compound  symmetry  case  functional  remark  result
wurtzite GaN  P63mc  In on Ga's site next to Sc on Ga's site, charge 0  DFT-r2SCAN  such values missed their lab check  ΔE_B(N 1s) w.r.t. perfect bulk (initial-state approx., 1 atom, 1.3 Å from defect center) -0.46 eV; ΔE_B(N 1s) w.r.t. perfect bulk (initial-state approx., 1 atom, 2.2 Å from defect center) -0.39 eV; ΔE_B(N 1s) relative to the perfect crystal (initial state, mean of 2 atoms 2.7 Å from the defect centre) -0.12 eV; ΔE_B(N 1s) relative to the perfect crystal (initial state, mean of 2 atoms 3.2 Å from the defect centre) -0.47 eV; ΔE_B(N 1s) w.r.t. perfect bulk (initial-state approx., 1 atom, 3.6 Å from defect center) -0.11 eV; ΔE_B(N 1s) w.r.t. perfect bulk (initial-state approx., 1 atom, 4.5 Å from defect center) 0.16 eV
h-boron nitride  P63/mmc, hexagonal  C_B-H_i pair, at the experimental lattice parameters, charge state 0  DFT-r2SCAN  such values missed their lab check  ΔE_B(N 1s) relative to the perfect crystal (initial state, mean of 3 atoms 1.7 Å from the defect centre) 0.53 eV; ΔE_B(N 1s) w.r.t. perfect bulk (initial-state approx., 1 atom, 2.7 Å from defect center) 0.08 eV; ΔE_B(N 1s) w.r.t. perfect bulk (initial-state approx., 1 atom, 3.0 Å from defect center) -0.01 eV; ΔE_B(N 1s) w.r.t. perfect bulk (initial-state approx., 1 atom, 4.2 Å from defect center) -0.10 eV
aluminium nitride (AlN)  -  Ca_Al-Sc_Al pair, defect charge of -1  DFT-r2SCAN  such values missed their lab check  ΔE_B(N 1s) w.r.t. perfect bulk (initial-state approx., 1 atom, 1.4 Å from defect center) -1.38 eV; ΔE_B(N 1s) w.r.t. perfect bulk (initial-state approx., 1 atom, 2.1 Å from defect center) -0.54 eV; ΔE_B(N 1s) w.r.t. perfect bulk (initial-state approx., 1 atom, 2.7 Å from defect center) -1.44 eV; ΔE_B(N 1s) w.r.t. perfect bulk (initial-state approx., 1 atom, 2.8 Å from defect center) -1.43 eV; ΔE_B(N 1s) w.r.t. perfect bulk (initial-state approx., 1 atom, 3.1 Å from defect center) -0.73 eV; ΔE_B(N 1s) w.r.t. perfect bulk (initial-state approx., 1 atom, 3.2 Å from defect center) -0.72 eV